Calculated properties

With DFT-LDA, we obtain for a bilayer of α-In2Se3-type In2S3 (fourfold side down) on α-In2Se3-type In2S3 (fourfold side up) midway between AcBbA BcCaB and AcBbA CaAbC stacking (at +4% biaxial strain, sites lettered from the bottom, anions in capitals) (remark: not checked against measurements) a bilayer energy minus that of the AcBbA BcCaB stacking order of 31.48 meV per unit cell and a perpendicular distance between facing atomic planes of neighbouring layers of 2.913 Å.